Calculated properties

DFT (r2SCAN) gives N at the coincidence boundary between Mo (110) and Ru (0001) (one solute atom per 1.05 nm², matched at 15:16 surface cells, rotated by 24.7°, Ru strained by 3% and 0.9%) (remark: this method missed its lab check; an idealized interface, with no sites tried inside the Ru) a Rice-Wang change in the work of separation per solute atom (negative if embrittling) (solute on the Mo fracture surface) of -1.65 eV and a change in the work of separation per area (solute on the Mo fracture surface) of -0.25 J/m².

DFT (r2SCAN) gives substitutional Si on the Sc site at the Σ5 (310)[001] symmetric tilt grain boundary in L1₂-ordered Al<sub>3</sub>Sc (one solute atom per 1.06 nm²) (remark: not checked against measurements) a Rice-Wang change in the work of separation per solute atom (negative if embrittling) (solute at its most stable site on either fracture surface) of -1.04 eV, a change in the work of separation per area (solute at its most stable site on either fracture surface) of -0.16 J/m² and a free-surface segregation energy from a substitutional site in bulk Al3Sc (negative if bound) (solute at its most stable site on either fracture surface) of -2.45 eV.

DFT-PBEsol predicts that S occupying Al sites at the coincidence-lattice interface of RuAl(110) against N-terminated TiN(111) (one solute atom per 1.64 nm², matched at 13:21 surface cells, rotated by 11.3°, TiN strained by 1.7% and -1.2%) (remark: the same calculation in r2SCAN missed its lab check; an idealized interface, with no sites tried inside the TiN) has a Rice-Wang change in the work of separation per solute atom (negative if embrittling) (solute on the TiN fracture surface) of 2.68 eV.

DFT (r2SCAN) predicts that Ti at the Ir/β-Si<sub>3</sub>N<sub>4</sub> coincidence phase boundary, (111) plane of Ir against (0001) plane of β-Si<sub>3</sub>N<sub>4</sub> (one solute atom per 1.60 nm², matched at 25:3 surface cells, rotated by 30°, Si3N4 strained by 3.2% and 3.2%) (remark: this method missed its lab check; an idealized interface, with no sites tried inside the Si3N4) has a Rice-Wang change in the work of separation per solute atom (negative if embrittling) (solute on the Ir fracture surface) of 0.30 eV and a change in the work of separation per area (solute on the Ir fracture surface) of 0.03 J/m².

DFT (r2SCAN) predicts that C at the Rh/β-Si<sub>3</sub>N<sub>4</sub> coincidence phase boundary, (111) plane of Rh against (0001) plane of β-Si<sub>3</sub>N<sub>4</sub> (one solute atom per 1.56 nm², matched at 25:3 surface cells, rotated by 30°, Si3N4 strained by 2% and 2%) (remark: this method missed its lab check; an idealized interface, with no sites tried inside the Si3N4; the host has moments that may be an artifact) has a Rice-Wang change in the work of separation per solute atom (negative if embrittling) (solute on the Rh fracture surface) of 0.09 eV and a change in the work of separation per area (solute on the Rh fracture surface) of 0.01 J/m².

DFT-PBEsol gives Ag at the Cu/β-Si<sub>3</sub>N<sub>4</sub> coincidence phase boundary, (111) plane of Cu against (0001) plane of β-Si<sub>3</sub>N<sub>4</sub> (one solute atom per 0.50 nm², matched at 9:1 surface cells, rotated by 0°, Si3N4 strained by -0.3% and -0.3%) (remark: the same calculation in r2SCAN missed its lab check; an idealized interface, with no sites tried inside the Si3N4; the conductor would break within itself first; the fracture surfaces are metastable; includes a transfer of charge that parted faces wouldn't have) a Rice-Wang change in the work of separation per solute atom (negative if embrittling) (solute on the Si3N4 fracture surface) of 0.34 eV.

DFT (r2SCAN) predicts that Cu substituting for Si at the (101) twin boundary in MnP-type NiSi (one solute atom per 1.01 nm²) (remark: not checked against measurements; the fracture surfaces are metastable) has a Rice-Wang change in the work of separation per solute atom (negative if embrittling) (solute at its most stable site on either fracture surface) of -0.31 eV, a change in the work of separation per area (solute at its most stable site on either fracture surface) of -0.05 J/m² and a free-surface segregation energy from a substitutional site in bulk NiSi (negative if bound) (solute at its most stable site on either fracture surface) of -0.42 eV.

RPBE gives interstitial C at the coincidence interface of tetragonal MoSi2(110) with β-Si3N4(0001) (one solute atom per 0.53 nm², matched at 3:1 surface cells, rotated by 29.9°, Si3N4 strained by 3.1% and 2.8%) (remark: the same calculation in r2SCAN missed its lab check; an idealized interface, with no sites tried inside the Si3N4; the fracture surfaces are metastable) a Rice-Wang change in the work of separation per solute atom (negative if embrittling) (solute on the MoSi2 fracture surface) of 0.75 eV.

DFT-PBEsol predicts that Mo at the Cu Σ11 (113) symmetric tilt GB with [1-10] tilt axis (fcc) (one solute atom per 0.85 nm²) (remark: only its sign in r2SCAN was checked against measurements) has a Rice-Wang change in the work of separation per solute atom (negative if embrittling) (solute at its most stable site on either fracture surface) of -0.01 eV.

DFT (r2SCAN) predicts that Ta at the Σ5 symmetric tilt grain boundary on the (210) plane with [001] tilt axis in fcc Ir (one solute atom per 0.83 nm²) (remark: only its sign was checked against measurements; the fracture surfaces are metastable) has a Rice-Wang change in the work of separation per solute atom (negative if embrittling) (solute at its most stable site on either fracture surface) of -0.13 eV and a change in the work of separation per area (solute at its most stable site on either fracture surface) of -0.03 J/m².

DFT (r2SCAN) predicts that F segregant at the N-terminated Cu(111)/TiN(111) coincidence interface (one solute atom per 0.66 nm², matched at 4:3 surface cells, rotated by 30°, TiN strained by -2.4% and -2.4%) (remark: this method missed its lab check; an idealized interface, with no sites tried inside the TiN) has a Rice-Wang change in the work of separation per solute atom (negative if embrittling) (solute on the Cu fracture surface) of -1.56 eV and a change in the work of separation per area (solute on the Cu fracture surface) of -0.38 J/m².

DFT-PBEsol gives θ-CuAl<sub>2</sub> (112)[1-10] symmetric tilt grain boundary containing interstitial C (one solute atom per 0.83 nm²) (remark: not checked against measurements; the fracture surfaces are metastable) a Rice-Wang change in the work of separation per solute atom (negative if embrittling) (solute at its most stable site on either fracture surface) of -0.05 eV.

DFT-PBEsol gives Zr at the Σ7 (321)[-111] symmetric tilt grain boundary in bcc Mo (one solute atom per 0.93 nm²) (remark: only its sign in r2SCAN was checked against measurements) a Rice-Wang change in the work of separation per solute atom (negative if embrittling) (solute left where the cleavage finds it) of -0.02 eV.

RPBE predicts that Mn solute at the Cu(111)∥bcc-Ta(110) CSL interface (one solute atom per 0.78 nm², matched at 14:10 surface cells, rotated by 10.2°, Ta strained by 3.1% and -2.7%) (remark: the same calculation in r2SCAN missed its lab check; an idealized interface, with no sites tried inside the Ta; the conductor would break within itself first) has a Rice-Wang change in the work of separation per solute atom (negative if embrittling) (solute on the Ta fracture surface) of 0.27 eV.

RPBE gives Ru at the Cu(111)/α-quartz SiO<sub>2</sub>(0001) coincidence interface with O-terminated SiO<sub>2</sub> (one solute atom per 0.66 nm², matched at 4:1 surface cells, rotated by 0°, SiO2 strained by 2.8% and 2.8%) (remark: the same calculation in r2SCAN missed its lab check; an idealized interface, with no sites tried inside the SiO2; the conductor would break within itself first; the bare oxygen-rich face may have a lower form) a Rice-Wang change in the work of separation per solute atom (negative if embrittling) (solute on the Cu fracture surface) of -0.35 eV.

DFT (r2SCAN) gives P at the Σ7 (0001) twist grain boundary in hcp Ru (one solute atom per 1.33 nm²) (remark: only its sign was checked against measurements) a Rice-Wang change in the work of separation per solute atom (negative if embrittling) (solute left where the cleavage finds it) of -0.74 eV and a change in the work of separation per area (solute left where the cleavage finds it) of -0.09 J/m².